Calculated properties

vdW-DF-cx gives V3Mo (Cmcm) a density of states N(E) averaged over approximately EF ± 0.2 eV of 1.338 states/eV per atom.